H2S(ads) on clean Pd(111), coverage 0.95 per nm², intact; r2SCAN+rVV10; shortest adsorbate–surface S–Pd distance 2.29 Å; largest S-H bond length change upon adsorption 0.013 Å